Calculated properties

Ca7Ag3N2 (Cmmm, orthorhombic) was studied in r²SCAN, where its computed band gap equals 0.00 eV.